When Si as a dilute alloying solute in Sn₂Ag₂Ba (I4/mmm) is calculated with r2SCAN (remark: it replaces Sn; with a chemical potential of -0.35 eV for the replaced atom), the solution energy relative to the elemental solute is 0.09 eV.
When Zn substituting for Al neighboring an Al monovacancy (Zn_Al–V_Al) in α-Al₂O₃ (R-3c) is calculated with PBE0 (remark: Zn_Al–v_Al can rearrange into a lower defect), the ε(−/2−) − Ev is 2.20 eV and the ε(2−/3−) − Ev is 2.36 eV.
We ran r2SCAN on a neutral Au monovacancy (V_Au) in GaAuZr (P6₃/mmc) (gold-rich environment) and found that its energy of formation is 1.83 eV.
When the (10-11) face of Sn₃As₂Se₆ (P-3) (terminated by Se over SnAs) is calculated with r2SCAN+rVV10, the tensile surface stress τ averaged over in-plane directions is -0.1 N/m.